Computed values

We ran rev-vdW-DF2 with HSE06 band edges on Fe incorporated on the Al sublattice ($\mathrm{Fe_{Al}}$) in ordered AlSb$_{0.5}$As$_{0.5}$ (space group #115) (ordered alloy, chemical potentials referenced to the elemental phases) (remark: not checked against measurements) and found that its defect formation energy at mid-gap is 2.08 eV and its equilibrium charge state for a mid-gap Fermi level is 0.00 e.

When an O atom (bonded to 4 Zn; to 5 Zn without the defect; 3.40 Å from the defect) at an O vacancy holding one H (charge +1; as H on metal; the missing O was bonded to 4 Zn; nearest metals Zn at 1.9 Å, Zn at 2.0 Å, Zn at 2.1 Å, Zn at 3.1 Å and Zn at 3.1 Å) in a-In-Zn-O (cation ratio In:Zn = 1:5) is calculated with r2SCAN meta-GGA (remark: not checked against measurements; a learned potential made the glass; without the cell's charged background, about 0.2 eV higher per unit of positive charge; with the core hole its sign may differ), the initial-state chemical shift of the O 1s binding energy from its mean in the defect-free film is -0.04 eV and the initial-state O 1s core-level binding energy shift relative to the same atom in the defect-free structure is -0.13 eV.

When the metathesis reaction AlH$_2$Cl + SiH$_4$ → AlH$_3$ + SiH$_3$Cl in the gas phase is calculated with transition-state theory with Eckart tunneling on PBE0-D3(BJ)//ωB97X-D3(BJ) (remark: not checked against measurements), the log10 of the high-pressure-limit rate constant (cm³ molecule⁻¹ s⁻¹) at 100 °C is -22.3, the log10 of the high-pressure-limit rate constant (cm³ molecule⁻¹ s⁻¹) at 200 °C is -20.2, the log10 of the high-pressure-limit rate constant (cm³ molecule⁻¹ s⁻¹) at 300 °C is -18.8 and the log10 of the high-pressure-limit rate constant (cm³ molecule⁻¹ s⁻¹) at 400 °C is -17.8.

We ran r2SCAN meta-GGA on the In vacancy at the In-core 90° Shockley partial in indium phosphide (space group #216) (Burgers vector 1/6⟨112⟩, line along ⟨110⟩, glide plane (111), core structure: glide set, with the double-period reconstruction, one defect per 16.7 Å of line) (remark: this method missed its lab check in Si; includes the potential of a charged line, which depends on the cell; a neighbour fills the vacancy at the core or in the bulk) and found that its defect–dislocation binding energy at E$_F$ = E$_V$ + 0.54 eV, positive for attraction is 2.26 eV and its defect–dislocation binding energy at E$_F$ = E$_V$ + 1.03 eV, positive for attraction is 1.32 eV.